Computed values

transition state for gas-phase ligand exchange between Ir(CH3)F5 and Al(CH3)3 to give Ir(CH3)2F4 and Al(CH3)2F, quartet path, step 2 of 2
functional: ωB97X-D3(BJ)
Ir–F distance (bond broken in the reaction): 2.63 Å
MBO of the Ir–F bond that breaks in the reaction: 0.10
Al–C distance (bond broken in the reaction): 4.15 Å
MBO of the Al–C bond that breaks in the reaction: 0.00
d(Ir–C) for the bond formed by the reaction: 2.92 Å
Ir-C Mayer bond order (bond formed by the reaction): 0.23